Q: What does PBE give for LiCa3 [Pm-3m]?
A: The calculated energy band gap is 0.00 eV.

Task: estimate the PBEsol result for D022 Ni₃Ta [I4/mmm, No. 139].
Answer: elastic modulus C13 184.6 GPa, elastic modulus C33 359.2 GPa, elastic modulus C44 133.5 GPa, Poisson's ratio (Hill) 0.313, polycrystalline longitudinal sound velocity 5.560 km s⁻¹ and transverse elastic wave velocity in the polycrystal 2.903 km s⁻¹

Task: estimate the HSE06@PBE result for rhombohedral ZnK₄As₂ [R3̄m, No. 166] (+2% biaxial strain in the (0001) plane, other dimensions held).
Answer: calculated minimum vertical band gap 1.366 eV

Q: What does PBE+rVV10L give for NiAs-type palladium antimonide (+3% biaxial strain in the (0001) plane)?
A: The density of states within about 0.2 eV of the Fermi energy is 0.533 states/eV per atom, the Fermi velocity averaged over the Fermi surface is 7.277 10⁵ m/s, the strain energy per atom is 17.95 meV/atom and the direction-averaged in-plane stress σip (positive for tension) is 4.414 GPa.